First-principles data

ZrIr7 in Fm-3m by PBEsol -> resistivity ρ at 300 K 8.6 micro-ohm cm
Ta2CSb in P63/mmc by SevenNet-0 (machine-learned potential) -> enthalpy of formation -0.40 eV atom⁻¹
orthorhombic PbSr3O4 in Amm2, (100)-plane biaxial strain: +3% by PBEsol (remark: without LO-TO splitting) -> highest phonon wavenumber at q = 0 (without LO–TO splitting) 297 cm-1
tetragonal Pd2PtZr in P4/mmm by r²SCAN -> average volume per atom 16.1 Å3/atom
triclinic RhO2F6 in P-1, at 4 GPa by r2SCAN+D3(BJ) -> calculated bandgap energy 0.00 eV
triclinic Al2SeSH2 in P1 by DD-RSH-CAM -> calculated bandgap energy 3.39 eV
RbMoF6 in R-3 by r2SCAN+rVV10 -> net spin moment 0.12 μB/atom
orthorhombic Mo2ReNbSe8 in Pmm2, (010)-plane biaxial strain: +3% by rev-vdW-DF2 -> calculated bandgap energy 0.00 eV
rhombohedral RuLaBa2O6 in R-3, -2% axial strain in the [11-20] direction by PBEsol (remark: not the ground state) -> net spin moment 0.30 μB/atom
tetragonal SnMg2GeAs4 in I-4, in the Cd2SnGeAs4 lattice by PBEsol (remark: without LO-TO splitting) -> highest phonon wavenumber at q = 0 (without LO–TO splitting) 287 cm-1
cubic AuPtCaSr in F-43m by BLYP -> DOS near EF (about ±0.2 eV) 0.505 states/eV per atom, Fermi-surface average of vF 6.543 10⁵ m/s
tetragonal La3Ge in I4/mmm by PBEsol -> average volume per atom 27.6 Å3/atom